Calculated properties

| crystal | space group | functional | frequency of the lowest Γ-point optical mode (negative values denote imaginary frequencies) [cm^-1] |
|---|---|---|---|
| LaAuCu$_2$ | No. 160 | SevenNet-0 (machine-learned potential) | 77.81 |